At the r2SCAN level, the 12 O atoms (those within 4 Å of the defect) at an O vacancy (charge 0; the missing O was bonded to 2 In, 1 Ga and 1 Zn; nearest metals Ga at 2.0 Å, Zn at 2.5 Å, In at 2.6 Å, In at 2.9 Å and Zn at 3.3 Å) in a-InGaZnO4 (low density, 4.75 g/cc) (remark: not checked against measurements; a learned potential made the glass) shows an average defect-induced change in the initial-state O 1s binding energy of the same atoms of -0.02 eV.